[r2SCAN+SOC] ordered TaGe0.25Si1.75 [P4mm, tetragonal]: formation energy from the elements = -0.34 eV per atom
[HSE06 hybrid DFT] MgHfPd2 [Fm-3m, cubic], +3% (111) biaxial strain, out-of-plane dimension fixed: theoretical energy band gap = 0.00 eV
[DFT (PBEsol)] NiZrF6 [Fm-3m], +1.5% biaxial strain in the (001) plane: magnetic moment per atom = 0.25 μB/atom
[DFT (PBEsol)] L10 VIr: softest optical mode frequency at q = 0 (negative if unstable) = 179.9 1/cm